First-principles data

ωB97X-D3(BJ) gives gaseous PtBr2 (name: platinum dibromide) a zero-point energy of 0.041 eV.